First-principles data

| crystal | space group | case | method | remark | result |
|---|---|---|---|---|---|
| NiAs-type ScTe | - | (11-20) biaxial strain, ε = -1% | DFT-LDA | - | wavenumber of the lowest-lying optical phonon at the Brillouin zone centre (negative if imaginary) 127.3 cm^-1 |
| NaGaSTe | P-3m1 | - | r2SCAN+D3(BJ) | without LO-TO splitting | highest phonon wavenumber at q = 0 (without LO–TO splitting) 328 cm^-1 |
| YTaGe | P4/nmm | - | r2SCAN meta-GGA | - | electronic density of states near the Fermi level (within about 0.2 eV) 0.929 states/eV per atom; Drude ħω_p (rms average over x, y and z) 3.146 eV; intraband plasma energy for polarisation parallel to the basal plane 3.405 eV; Drude plasma energy ħω_p along the c axis 2.550 eV; ρ × λ (directional average) 14.88 10⁻¹⁶ Ω m²; in-plane ρλ product 12.72 10⁻¹⁶ Ω m² |
| LiVCoAl | No. 216 | - | DFT (PBEsol) | - | bulk modulus B 151 GPa |